Simulation summary

Nb3Mo3C5N in #157 / SevenNet-l3i5 (machine-learned potential) / energy of formation: -0.1 eV per atom
Pd4SiGe3 in #11 / PET-OMat-S (machine-learned potential) / energy of formation: -0.5 eV per atom